First-principles data

When O8SiSn2Ti in Immm is calculated with PBE, the mean distance from Ti to its 6 nearest neighbours is 1.990 Å.